DFT results

hydrogen-terminated silicon (111) with one hydrogen atom on every surface atom, band of the umbrella of CH3 bonded to Si (3 modes per cell) at the reacting site after the step Si-H* + SiMe3(NMe2) → Si-SiMe3* + HNMe2, slab model with a cell area of 1.2 nm²; rev-vdW-DF2 (remark: the product may have lower forms); intensity-weighted band centre (harmonic): 1228 1/cm
amorphous SiO2 with 4.1 OH per nm², band of the Si-O stretch of OH bonded to Si (mixed with the bend of OH bonded to Si; the higher in wavenumber of 2 such; one mode per cell) at the reacting site before the step O-SiHCl2* + H2O → O-SiHCl(OH)* + HCl (earlier: SiHCl3 binds at O-H and loses Cl as HCl), 1.5 nm² cell; r²SCAN+rVV10 (remark: such values missed their lab check in r2SCAN+rVV10; one small patch, and a learned potential made the glass); vibrational frequency in the harmonic approximation: 992 1/cm
β-Si3N4(0001) surface terminated with 6.0 NH2 and 6.0 NH per nm², band of the rock of NH2 bonded to Si (4 modes per cell) at the reacting site before the step N-H* + SiMe3(NMe2) → N-SiMe2(NMe2)* + CH4, slab model with a cell area of 1.5 nm²; r²SCAN+rVV10 (remark: such values missed their lab check in r2SCAN+rVV10); intensity-weighted band centre (harmonic): 872 1/cm; harmonic frequency with H replaced by D: 687 1/cm
hydroxylated m-HfO2(001) (7.6 μ-OH per nm²), band of the skeletal bend at Hf bonded to three Cl and three O (mixed with the bend of OH bonded to three Hf; antisymmetric Hf-O stretch of O bonded to three Hf; one mode per cell) at the reacting site after the step O-H* + HfCl4 → O-HfCl3* + HCl, slab model with a cell area of 1.1 nm²; PBEsol (remark: such values missed their lab check in r2SCAN+rVV10; the product may have lower forms; less sure, as it couples to atoms that were held); vibrational frequency in the harmonic approximation: 549 1/cm